First-principles data

As24BeMg15P8Si15Sn (space group P1) by r2SCANh -> E_form -0.4 eV atom⁻¹
WIr2 (space group P21/m) by r2SCAN -> bulk modulus B_0 369 GPa
(01-15) CuSbSc surface (space group R3m) by r2SCAN -> surface energy σ 1.0 J m-2
CaO9Sr3Ta2 (space group P21/c) by r2SCAN -> E_form -3.3 eV atom⁻¹
ordered Mg1.5Cd0.5VF6 (space group Cmm2) by r2SCAN+U -> mass per unit volume 3.92 g/cm^3, energy above the convex hull of competing phases 23 meV atom⁻¹
GaAlTe3 (space group Cc) by the study of doping limits (r2SCAN+rVV10, against HSE06's band edges) -> p-type doping limit relative to the valence band maximum -0.17 eV, n-type dopability limit below the conduction-band minimum (CBM) 0.33 eV, lower of the n-type and p-type doping limits -0.17 eV
Cs2Sr3Ti4O11F2 (space group Fmm2), (100) surface by r2SCAN+rVV10 -> ionisation energy 2.9 eV
Th3MnSi5 (space group Fdd2) by r2SCAN -> G-modulus 60 GPa, elastic modulus 151 GPa
BaF4O2Te (space group P1) by derived from HSE06, and from the study of self-trapping (r2SCAN, with the carrier's self-interaction removed), with any spin-orbit correction -> calculated band gap (including any spin-orbit correction) minus the self-trapped hole level depth 1.87 eV
Cu3Ga3Si5P8S4 (space group I-4) by a calculation of effective masses (r2SCAN on HSE06's structure, without spin-orbit coupling) -> abs(E_v↑ − E_v↓) 0.00 eV
CaMg3Pt2Ga2 (space group P3m1) by r2SCAN -> bulk modulus B_0 67 GPa
GaGe4Hf9 (space group I4/mcm) by r2SCAN -> bulk modulus B_0 137 GPa
CsCuS3Si (space group C2/m) by PBEsol -> volume per atom 27 A^3/atom
Ga8SbBr8Cl7 (space group P2) by rev-vdW-DF2 -> volume per atom 30 A^3/atom
(01-12) Al3CuSc2 surface (space group R-3m) by r2SCAN -> workfunction 3.8 eV
(0001) Pt5Te7 surface (space group P3m1), slab: large by BEEF-vdW, on RPBE's structures -> ΔE_OH* (BEEF-vdW) 0.61 eV, ΔE_OOH* (BEEF-vdW) 3.56 eV, BEEF-vdW adsorption energy of OH relative to that of OOH -2.94 eV
(510) CuMg4O5 surface (space group Pnnm) by r2SCAN+U -> surface energy σ 1.0 J m-2
BaLa2Sr2Te6Y (space group P-4m2) by r2SCAN+rVV10 -> volume per atom 35 A^3/atom
CaLi4S2Si2 (space group P-3m1), neutral S vacancy, S-rich by r2SCAN -> ΔE_f 5.2 eV
Cl5FN3Nb4Ti2 (space group Cm) by r2SCAN+D4 -> mass per unit volume 4.79 g/cm^3, energy above the convex hull of competing phases 113 meV atom⁻¹, total density of states (TDOS) at E_F 0.40 per eV per atom
Au17Al18S36Br (space group P-6m2) by B3LYP -> E_form -0.9 eV atom⁻¹
GaGdIn6Se20 (space group P21) by r2SCAN+rVV10 -> E_form -0.5 eV atom⁻¹
Sb3Ti5Zn (space group P63/mcm) by r2SCAN+rVV10 -> magnetization M 0.0 μ_B/atom
CaFe2O4-type magnesium aluminate by HSE06 -> ion-clamped dielectric constant 3.06, frequency of the softest optical mode at the Brillouin-zone center 115 cm-1, maximum phonon frequency ω_max at Γ (with NAC) 906 cm-1; vs lab value: MgAl2O4 (Fd-3m): electronic permittivity 2.95 (square of refractive index, labelled sodium D line)